First-principles data

We ran r²SCAN+rVV10 on rescaled r²SCAN geometries on B trapped at a vacancy of Si in TiSi (space group Pnma) (B next to 2 Si and 7 Ti) (remark: not checked against measurements) and found that its binding energy of interstitial B to the vacancy (positive if they attract, without zero-point energy) is 3.82 eV and its binding energy of interstitial B to the vacancy (positive if they attract, with zero-point energy from r2SCAN) is 3.86 eV.
When interstitial O in amorphous In-Ga-Zn-O with an In:Ga:Zn atomic ratio of 2:1:2 (charge -1, with O bonded to In at 2.14 Å, In at 2.26 Å, In at 2.30 Å, In at 2.60 Å) is calculated with r²SCAN (remark: a learned potential made the glass), the Bader charge of that O is -1.10 e.
When bis(tert-butylimido)bis(dimethylamido)molybdenum adsorbed on hydroxylated monoclinic ZrO2(-111), with 4.5 bridging OH per nm² (1.33 nm² cell) is calculated with transition-state theory on optB88-vdW//r²SCAN+rVV10 (remark: not checked against measurements; includes a rearrangement of the surface), the Arrhenius activation energy of molecular desorption (250 °C) is 1.96 eV, the log10 of the rate constant of molecular desorption in s⁻¹ (150 °C) is 1.1, the log10 of the rate constant of molecular desorption in s⁻¹ (250 °C) is 5.6, the log10 of the rate constant of molecular desorption in s⁻¹ (350 °C) is 8.6 and the log10 of the rate constant of molecular desorption in s⁻¹ (450 °C) is 10.8.
We ran HSE06 on O vacancy in the vicinity of the a-InGaZnO4/a-Al2O3 interface (a-InGaZnO4 side of interface 1, d = 6.4 Å) (remark: one site in one model; one charge is only metastable; the glass itself may hold the carrier; the defect moves or rebonds away from this site; a lower structure may be missing; this method missed its lab check) and found that its transition level above valence band of amorphous InGaZnO4 (+2/+1) is 3.53 eV and its transition level above valence band of amorphous InGaZnO4 (+2/0) is 2.97 eV.
When a pair of nitrogen and oxygen interstitials in cubic molybdenum (space group Im-3m, No. 229) (2.86 Å pair in a 108-site cell, first shells of 6 Mo for N and 5 Mo for O, 1 host atom common to both) is calculated with r²SCAN (remark: not checked against measurements; the interaction reaches far, so further shells and periodic images may matter), the binding energy (positive if they attract) is 0.456 eV.
We ran LDA on the rutile modification of TiO2 (stress-free, space group P42/mnm, the ideal rutile cell's axes a ≤ b) (remark: the same calculation in PBEsol on the r2SCAN+rVV10 structure missed its lab check) and found that its optical permittivity along a is 7.44, its optical permittivity along b is 7.44 and its optical permittivity along c is 8.87.
We ran optB88-vdW//rev-vdW-DF2 on SiBrCl3(ads) → SiCl3(ads) + Br(ads) on Si-terminated C54-phase TiSi2(111) (remark: the same calculation in rev-vdW-DF2 missed its lab check) and found that its activation barrier from the adsorbed reactant is 0.50 eV and its energy of the transition state relative to the gas-phase reactant is -0.03 eV.
When the gas-phase reaction SiCl2(OiPr)2 → SiCl2(OiPr) + OiPr is calculated with a collision-limit estimate on ωB97M-V//PBE0-D3(BJ) (remark: not checked against measurements), the log10 of an upper bound on the high-pressure rate constant in s⁻¹ (200 °C) is -35.4, the log10 of an upper bound on the high-pressure rate constant in s⁻¹ (300 °C) is -25.5 and the log10 of an upper bound on the high-pressure rate constant in s⁻¹ (400 °C) is -18.6.
When the reaction CoCp(CO)2 → CoCp(CO)2* (between the inhibitors; CoCp(CO)2 = dicarbonyl(cyclopentadienyl)cobalt) at a full inhibitor layer of bis(dimethylamino)dimethylsilane (bound by SiMe2(NMe2)2 → SiC6H17N2* + ½ H2; 1.9 per nm²) on clean ruthenium (0001) surface (1.57 nm² periodic slab, gas held at 10 Pa) is calculated with transition-state theory on rev-vdW-DF2//r²SCAN+rVV10 (remark: not checked against measurements; from a constrained structure, not a true saddle; the inhibitors move aside, over an unknown barrier; the top may be a constrained point on the way into the layer; with estimated vibrations), the log10 of the net rate per site in s⁻¹, ignoring competing reactions (150 °C) is -1.6, the log10 of the net rate per site in s⁻¹, ignoring competing reactions (250 °C) is -1.5 and the log10 of the net rate per site in s⁻¹, ignoring competing reactions (350 °C) is -2.6.
When the recoil ejection of Al from the surface of clean (111) surface of aluminum (kick along the outward normal to the Al atom, which has 9 Al-Al bonds to the surface and is outermost, 0.83 nm² cell at 0 K) is calculated with r²SCAN, the mean length of its Al-Al bonds to the surface (before the kick) is 2.83 Å, the Bader charge of the kicked Al (before the kick) is 0.01 e and the mean Bader charge of the Al bonded to it (before the kick) is 0.00 e.
We ran r²SCAN-D4/SMD//B3LYP-D4 on HCl-induced splitting of Ga(OH)2(H2O)-AsH2 (GaAs model cluster) at its Ga–As bond under aqueous conditions (3 additional explicit water molecules, 1 M preassociated etchant, direct pathway without adduct formation) (remark: this method missed its lab check; includes the metal's uptake of water; the metal may hold too few waters) and found that its Gibbs energy of the reactant complex relative to the separated reactants (25 °C) is -29.7 kJ/mol, its Gibbs energy of the first transition state relative to the separated reactants (H transfer, 25 °C) is 22.1 kJ/mol, its Gibbs energy of the intermediate relative to the separated reactants (with the bond whole and no new group other than water on the metal, 25 °C) is 5.1 kJ/mol, its Gibbs energy of the second transition state relative to the separated reactants (Ga-Cl forms and Ga-As breaks, 25 °C) is 9.7 kJ/mol and its Gibbs energy of the product complex relative to the separated reactants (25 °C) is -37.1 kJ/mol.
We ran transition-state theory on optB88-vdW//r²SCAN+rVV10 on the reaction [C5H7N2]* + Ru(tmm)(CO)3 → [C5H7N2]Ru(tmm)(CO)2* + CO (Ru(tmm)(CO)3 = tricarbonyl(trimethylenemethane)ruthenium) at a full inhibitor layer of 1,3-dimethylimidazol-2-ylidene (bound by IMe → C5H7N2* + ½ H2; 3.4 per nm²) on clean copper (111) surface (1.48 nm² periodic slab, gas held at 10 Pa) (remark: not checked against measurements; from a constrained structure, not a true saddle; the final products' energy is unknown; with estimated vibrations) and found that its log10 of the net rate per site in s⁻¹, ignoring competing reactions (150 °C) is -42.6, its log10 of the net rate per site in s⁻¹, ignoring competing reactions (250 °C) is -34.6 and its log10 of the net rate per site in s⁻¹, ignoring competing reactions (350 °C) is -29.1.
We ran transition-state theory on rev-vdW-DF2//r²SCAN+rVV10 on HfCl4 adsorbed on a full inhibitor layer of (dimethylamino)trimethylsilane (bound by SiMe3(NMe2) + H* → SiC3H9* + C2H7N; 2.8 per nm²), less one molecule per cell, on Cu2O(100) with 5.6 bridging OH per nm² (a model of copper's native oxide) (1.43 nm² cell) (remark: not checked against measurements; with estimated vibrations) and found that its Arrhenius activation energy of molecular desorption (250 °C) is 1.33 eV, its log10 of the rate constant of molecular desorption in s⁻¹ (150 °C) is 2.1, its log10 of the rate constant of molecular desorption in s⁻¹ (250 °C) is 5.2 and its log10 of the rate constant of molecular desorption in s⁻¹ (350 °C) is 7.2.
When ZrAu3 (space group Pmmn) (with the a axis shorter than b) is calculated with r²SCAN (remark: not checked against measurements), the product ρλ of resistivity and mean free path (constant mean free path, along a) is 17.1 ×10⁻¹⁶ Ω m², the product ρλ of resistivity and mean free path (constant mean free path, along b) is 9.34 ×10⁻¹⁶ Ω m², the product ρλ of resistivity and mean free path (constant mean free path, along c) is 20.0 ×10⁻¹⁶ Ω m² and the product ρλ of resistivity and mean free path (constant mean free path, averaged over directions) is 13.9 ×10⁻¹⁶ Ω m².
We ran r²SCAN + Boltzmann transport with a constant relaxation time on hexagonal Zr5CSb3 (space group P6_3/mcm, No. 193) (DFT-r2SCAN optimised crystal structure) (remark: this method missed its lab check on Hall coefficients for a constant mean free path) and found that its ordinary weak-field Hall coefficient at 295 K (negative if electron-like) (field along a) is -1.75 ×10⁻¹⁰ m³/C, its ordinary weak-field Hall coefficient at 295 K (negative if electron-like) (field along c) is -20.8 ×10⁻¹⁰ m³/C and its ordinary weak-field Hall coefficient at 295 K (negative if electron-like) (averaged over directions) is -8.08 ×10⁻¹⁰ m³/C.
We ran scalar-relativistic MP2 on an isolated neutral Cu–Cd atom pair (lowest electronic state obtained, classical binary collision, repulsive part of the potential only, energy in the centre-of-mass frame) (remark: not checked against measurements) and found that its momentum-transfer cross section (at 100 eV) is 4.37 Å² and its momentum-transfer cross section (at 300 eV) is 2.75 Å².